Calculated properties

formula  space group  method  result
BaCaGe3  Cmcm, No. 63  r²SCAN  calculated bandgap 0.00 eV
InSn3  I4/mmm, No. 139  r²SCAN  average Bader volume of In 24.9 Å^3; average Bader volume of Sn 27.8 Å^3
Er2OBr3  C2/m, No. 12  r2SCAN+rVV10  Er 5d orbital occupancy per atom 1.5; occupied Er 5d band center relative to the valence band maximum -4.54 eV; O 2p orbital occupancy per atom 4.9; occupied O 2p band center relative to the valence band maximum -5.88 eV; Br 4p orbital occupancy per atom 5.3; occupied Br 4p band center relative to the valence band maximum -4.83 eV
SrPu(PO4)2  C2/m, No. 12  r2SCAN+U  Pu 6d orbital occupancy per atom 1.3; occupied Pu 6d band center relative to the valence band maximum -4.09 eV; Pu 5f orbital occupancy per atom 4.7; occupied Pu 5f band center relative to the valence band maximum -1.49 eV; P 3p orbital occupancy per atom 1.0; occupied P 3p band center relative to the valence band maximum -4.95 eV